First-principles data

compound; space group; system; method; remark; result
orthorhombic Ba-Ca-Ag compound BaCaAg4; Pmmm; 1 + 1 superlattice; MS2; -; density of states within about 0.4 eV of the Fermi energy 0.399 states/eV per atom
TaOF2; P4/mmm; -; GGA-PBEsol; -; density of states within about 0.4 eV of the Fermi energy 0.433 states/eV per atom
GaBiAl2O6; R3; 1 + 1 superlattice; GGA-PBEsol; -; heat of formation -2.28 eV/atom
SnPbO2; Pma2; 1 + 1 superlattice; r²SCAN+rVV10; -; calculated band-gap energy 1.78 eV
orthorhombic Ag2HfPd2Rh2Zr; Pmmm; 2 + 2 superlattice; SOGGA; -; "optical reflectivity at a wavelength of 589 nm 59.87 %; refractive index at 589 nm 5.794; k (589 nm) 3.405; refractive index at 193 nm 1.189; k (193 nm) 2.019"
tetragonal Ti-Ir-Cu compound Ti4IrCu; P4/mmm; -; r²SCAN; -; cell volume per atom 15.3 Å³/atom
tetragonal Co2Fe4GeSi; P-4m2; 1 + 1 superlattice; GGA-PBEsol; doubtful: two programs disagree under PBEsol; "optical reflectivity at a wavelength of 589 nm 62.68 %; k (589 nm) 4.067; k (193 nm) 1.911"
trigonal zirconium niobium carbide (ZrNbC); P3m1; 1 + 1 superlattice; PBEsol+DMFT; -; "largest persistent d-electron local moment in the paramagnet 0.105 μ_B; maximum short-time (τ = 0) d-shell moment 1.690 μ_B; QP mass enhancement 1.047"